Formula; Space group; Case; Method; Remark; Result
Ir-Pt-Ni compound IrPt4Ni5; P4/mmm; -; r²SCAN; -; "a-axis length 2.694 angstrom; c 17.93 angstrom; crystal density 16.16 g/cm^3; avg. NN distance r_NN 2.605 angstrom; minimum atomic pair distance r_min 2.582 angstrom"
barium gallium silicide BaGa3Si; I4mm; neutral Ga vacancy (V_Ga) (5-fold site), 45-atom cell, μ_i = μ_i(pure element); HSE06; doubtful: it includes the strain energy of another functional's geometry; formation enthalpy 1.36 eV
Fe-Pt-Pd compound Fe2Pt4Pd3; C2/m; (100)-oriented surface, d_slab = 8.2 Å; GGA-PBEsol; -; "avg. NN distance r_NN 2.593 angstrom; separation of the film's two opposite outermost atomic planes 6.811 angstrom; minimum atomic pair distance r_min 2.511 angstrom"
Ag-Au-Sn compound Ag2Au2Sn; Cm; -; PET-OMat-S (machine-learned potential); -; Debye temperature from elastic constants 129.1 K
radium chromium sulfide RaCrS2; P4/nmm; As substituting for S (As_S) (6-fold site), 1/16 substitution; HSE12s; -; "net spin magnetic moment per cell 31 Bohr magnetons; largest atomic spin magnetic moment 3.503 Bohr magnetons"
calcium magnesium palladium antimonide Ca2MgPd3Sb4; P-4m2; neutral Sb self-interstitial (Sb_i), 30 atoms/cell; GGA-PBEsol; -; mean density of states in a window of roughly ±0.4 eV centred on E_F 0.349 states/eV per atom
LiO2Cl; P42/ncm; -; rev-vdW-DF2; -; electron band mass 1.12 m₀
TaNb4Ge3; I4/mcm; -; r²SCAN; -; calculated energy gap 0.00 eV
BCuS2; I-42d; Mo substituting for Cu (Mo_Cu), 1/10 substitution; GAM; -; "net spin magnetic moment per cell 0.999 Bohr magnetons; largest atomic spin magnetic moment 0.581 Bohr magnetons"
AlAsSeZn; R3m; -; MACE-MPA-0 (machine-learned potential); -; lowest optical phonon frequency at Γ (imaginary shown as negative) 69.07 cm^-1
tetragonal SiS2; I-42d; -; WC; -; "Hill-averaged shear modulus G_H 20.04 GPa; Hill-averaged Young's modulus 48.50 GPa; single-crystal elastic constant C11 55.20 GPa; single-crystal elastic constant C12 -3.25 GPa; single-crystal elastic constant C13 29.46 GPa; single-crystal elastic constant C33 52.20 GPa"
Rh-Co-Cu-Al compound RhCoCu2Al6; P3m1; (11-20)-oriented surface, d_slab = 4.1 Å; vdW-DF; doubtful: it includes the strain energy of another functional's geometry; surface energy γ 1.40 J/m2
Hf4SbAs2P; P-6m2; Sn substituting for Sb, 1 in 4; OFR2; doubtful: it includes the strain energy of another functional's geometry; substitution energy E_sub 0.69 eV
Si7GeSn6; Imm2; neutral Sn vacancy (site 2 of 6), 28-atom cell, from the pure elements; MS1; doubtful: it includes the strain energy of another functional's geometry; formation enthalpy 2.05 eV
FH2K2Rb(100) slab; I4/mmm; d_slab = 7.9 Å; GGA-PBEsol; -; electron affinity χ 0.88 eV
tin telluride SnTe2; Pa-3; (110)-oriented surface, d_slab = 5.3 Å; GGA-PBEsol; -; electron affinity χ 3.93 eV
Ca2CuGa3Al4; C222; Ge substituting for Ga (5-fold site), 1 in 9; LDA; -; mean density of states in a window of roughly ±0.4 eV centred on E_F 0.287 states/eV per atom
BaMgAgGa; R3m; neutral Ba interstitial, 32-atom cell; GGA-PBEsol; -; mean density of states in a window of roughly ±0.4 eV centred on E_F 0.641 states/eV per atom
SbSiV(100) slab; P4/nmm; d_slab = 8.8 Å; MVS; doubtful; work function 4.55 eV
hafnium palladium silicide HfPdSi; P31m; neutral antisite Pd on the Si sublattice (Pd_Si) (next to 3 Hf and 6 Pd), 27 atoms/cell; GGA-PBEsol; doubtful: the average over energy may be far from the value at the Fermi level itself, and can even change the other way; mean density of states in a window of roughly ±0.4 eV centred on E_F 0.461 states/eV per atom
langasite-type Ca3Ga3O14Si2Ta; -; -; r2SCAN-L; -; "calculated largest energy gap near the Fermi level 4.345 eV; calculated electronic gap between occupied and empty levels 4.345 eV"
barium copper gallium germanide Ba2CuGa3Ge4; P-4m2; neutral H in an interstitial position (H_i), 30-atom cell, μ_i = μ_i(pure element); GGA-PBEsol; -; formation enthalpy 0.15 eV
TaRh2Ni; I4/mmm; neutral Ta vacancy, 32-atom cell; SCAN+rVV10; -; mean density of states in a window of roughly ±0.4 eV centred on E_F 1.086 states/eV per atom
barium copper silicide BaCuSi; P-6m2; (11-20)-oriented surface, d_slab = 6.2 Å; HSE06; -; work function 2.66 eV
francium gold chloride Fr4AuCl3; Cmmm; neutral Au self-interstitial (Au_i), 32 atoms/cell; r²SCAN; -; maximum atomic displacement in the host lattice 0.530 angstrom
CoPSe; P21/c; -; r²SCAN; -; "a-axis length 5.785 angstrom; unit-cell parameter b 5.572 angstrom; c 5.731 angstrom"
Co-Pt-Ni compound Co2Pt3Ni4; C2/m; -; r²SCAN; -; minimum atomic pair distance r_min 2.487 angstrom
Cs2KRbSe2Te4; Cm; -; LDA; -; electron band mass 0.44 m₀
Pt-Ag compound PtAg5; P-62m; (10-10)-oriented surface, d_slab = 12.8 Å; r²SCAN; -; "avg. NN distance r_NN 2.803 angstrom; separation of the film's two opposite outermost atomic planes 11.39 angstrom; minimum atomic pair distance r_min 2.782 angstrom"
uranium arsenide UAs2; P4/nmm; (100)-oriented surface, d_slab = 9.8 Å; LDA; -; work function 4.04 eV
Pd-Sn compound Pd5Sn; Cmmm; neutral Pd vacancy (V_Pd) (site 3 of 3), 36-atom cell, Pd-rich growth conditions; vdW-DF-cx; doubtful: it includes the strain energy of another functional's geometry; formation enthalpy 1.49 eV
Ti10PdSb5; C2; neutral Ti-on-Sb antisite (next to 2 Pd and 8 Ti), 32-atom cell; r²SCAN; -; "mean outward displacement of first-shell atoms from the defect site -0.058 angstrom; maximum atomic displacement in the host lattice 0.098 angstrom"